Calculated properties

At the HISS+SOC level, TaP in I41md (+0.8% uniaxial strain along [110]) shows a strain energy of 1.385 meV per atom and a stress along the uniaxial loading direction (positive for tension) of 3.469 GPa.

At the PBEsol level, Cu2AlGaO4 in R-3m shows an elastic stiffness constant C33 of 538.7 GPa, an elastic stiffness constant C44 of 34.98 GPa, a Hill-averaged Poisson ratio of 0.319, a polycrystalline longitudinal elastic wave velocity v_l of 6.861 km s⁻¹, a transverse acoustic velocity v_T in polycrystalline form of 3.534 km s⁻¹ and a Θ_D (elastic) of 539.8 K.

According to MS2, Pd3Mg7 in Im-3m (on the lattice of Pd3In7) (remark: doubtful) has an average DOS within approximately ±0.4 eV of the Fermi level of 0.395 states/eV per atom.

According to HSE06, Li2Ba2AsBi in Amm2 has an average volume per atom of 30 A^3/atom.

At the vdW-DF2 level, LiSbS in P21/m (remark: without LO-TO splitting) shows a highest optical phonon frequency at Γ of 343 cm^-1.

According to SevenNet-0 (machine-learned potential), CdPbO3 in R-3 has an average volume per atom of 15 A^3/atom.

According to PBEsol, PbBaGe2O6 in Fm-3m (in the SrPbGe2O6 lattice) has a Hill-averaged Poisson ratio of 0.242, a polycrystalline longitudinal elastic wave velocity v_l of 6.697 km s⁻¹, a transverse acoustic velocity v_T in polycrystalline form of 3.906 km s⁻¹ and a Θ_D (elastic) of 576.8 K.

According to PBEsol, GaIn7P2As6 in Pmm2 (biaxially strained by +1% in the (001) plane) has a strain energy of 1.163 meV per atom and an average in-plane normal stress (+ tensile, − compressive) of 0.692 GPa.

According to BEEF-vdW, CO in Pnma (under 0.5 GPa) has an average volume per atom of 21 A^3/atom.

According to HSE06, Zr3Sr2O8 in C2/m has a mean bond length between the Zr site and its 6 nearest neighbours of 2.111 Å.

According to GW (G0W0 from HSE06), ZnPb5Se6 in C2/m has a calculated VBM–CBM gap of 1.0 eV.

At the PET-OMAD-S (machine-learned potential) level, β-ZrSi (uniaxially strained by +2.25% along [100]) shows a strain energy of 3.940 meV per atom and a stress along the uniaxial loading direction (positive for tension) of 3.257 GPa.

At the r²SCAN+D3(BJ) level, V8O15 in P-1 (+2.25% uniaxial strain along [010], other dimensions held) shows an average DOS within approximately ±0.4 eV of the Fermi level of 0.398 states/eV per atom, a spin polarisation in the vicinity of the Fermi level of 99.85 % and a maximum site-projected spin moment of 1.226 μB.

At the PBEsol level, CoNi3Fe2 in P3m1 shows a calculated VBM–CBM gap of 0.0 eV.

At the r²SCAN level, Ca2Ge4Se3S3 in P2/m (remark: doubtful) shows an average ε_∞ of 12.72 and a n_∞ (orientational average) of 3.567.

At the rVV10 level, InSbSe4 in P1 shows an average DOS within approximately ±0.4 eV of the Fermi level of 0.386 states/eV per atom.

At the HSE06 level, AgMo in Pmma (in the MoPt lattice) shows a calculated VBM–CBM gap of 0.0 eV.

According to PBEsol, ZnAl5Y4 in Amm2 (uniaxially strained by +0.5% along [100]) has an average DOS within approximately ±0.2 eV of the Fermi level of 0.789 states/eV per atom, a strain energy of 0.188 meV per atom and a stress along the uniaxial loading direction (positive for tension) of 0.635 GPa.

According to PBEsol, MgLaCuAsP in Cm has an average volume per atom of 21 A^3/atom.

According to HSE06, Pd5Ti3 in P4/mmm has an average DOS within approximately ±0.2 eV of the Fermi level of 0.357 states/eV per atom.

According to r²SCAN-L, Pt4MgCa in F-43m (in the CaMgNi4 lattice) has an average DOS within approximately ±0.2 eV of the Fermi level of 0.689 states/eV per atom.

At the r²SCAN level, Al3Co3MoW in Pmm2 shows a net magnetization of 0.7 Bohr magnetons per atom.

According to TASK, V2BiGaO8 in P-1 (remark: doubtful) has a directional harmonic mean hole mass ⟨1/m_h*⟩⁻¹ of 1.731 m₀.

At the SevenNet-0 (machine-learned potential) level, Co3Cu2Ni in C2/m shows a bulk modulus of 182 GPa.

According to MS1, Co3Si in Pm-3m (ferromagnetically ordered) has a net magnetization of 0.8 Bohr magnetons per atom.

At the r²SCAN level, Pd2Co3Ni2 in R3m shows a ρ_calc of 9.953 g/cm^3, a ⟨d_NN⟩ of 2.495 Å, a cell length a of 2.584 Å, a c of 43.87 Å and a mean bond length between the Pd site and its 12 nearest neighbours of 2.616 Å.

At the HISS level, Ba4Co in Pm-3m shows an average DOS within approximately ±0.2 eV of the Fermi level of 0.734 states/eV per atom, a Hill shear modulus of 9.06 GPa, a Young's modulus (Voigt–Reuss–Hill average) of 22.23 GPa, an elastic stiffness constant C11 of 22.40 GPa, an elastic stiffness constant C12 of 9.15 GPa and an elastic stiffness constant C44 of 11.17 GPa.

According to PBEsol, LaK2SbTe3S in Pm (remark: doubtful) has a directional harmonic mean hole mass ⟨1/m_h*⟩⁻¹ of 1.019 m₀.

At the GW (G0W0 from PBE) level, Al3InN4 in Pm shows a calculated minimum direct band gap of 3.538 eV.

At the MS-B86bl level, AlCuAu2Te4 in P1 shows an average DOS within approximately ±0.4 eV of the Fermi level of 0.512 states/eV per atom.

At the r²SCAN level, Ga4AsTe3 in Cmmm shows a calculated VBM–CBM gap of 0.0 eV.

According to r²SCAN, Zn3Ni2V in P4/mmm has an average volume per atom of 12 A^3/atom.